DFT results

According to r2SCAN+U+rVV10, monoclinic NiTeI₂ (P2₁/m, No. 11) has an electron mass within layers of 1.5 m_e, an electron density of states mass of 1.0 m_e, an effective density of conduction states at 300 K of 2.7e+19 per cm³, a distance to the next conduction band of its spin of 0.16 eV, a hole mass of 0.57 m_e and a hole mass within layers of 0.43 m_e.